Simulation summary

trigonal copper hafnium phosphide (Cu2HfP2) [P-3m1]
functional: DFT-PBEsol
calculated band gap: 0.00 eV

triclinic Li2MgGeSeS3 [P1]
functional: DFT (r2SCAN)
remark: doubtful
average electron effective mass: 0.80 mₑ

cubic V-Pt-Ga compound VPt2Ga [Fm-3m]
functional: DFT (LDA)
remark: doubtful: the cell is unstable against strain in DFT
C11: 158.9 GPa
C12: 262.4 GPa
C44: 41.35 GPa

cubic K-Na-Ba-Sn compound KNaBaSn [F-43m]
functional: MS2
calculated direct band gap: 0.901 eV

tetragonal Ta-Rh-Ni compound TaRhNi2 [P4/mmm]
functional: PET-OMAD-S (machine-learned potential)
bulk modulus K: 230 GPa

trigonal Sn6STe5 [P-3m1], at 1 gigapascals
functional: PET-OMat-S (machine-learned potential)
lowest zone-centre optic mode frequency (negative when imaginary): -28.05 cm⁻¹

Rh3In2S2 shandite
functional: r²SCAN+D3(BJ)
heat of formation: -0.66 eV atom⁻¹

MoCu2 [I4/mmm]
functional: DFT-PBEsol
volume: 12.7 Å³ per atom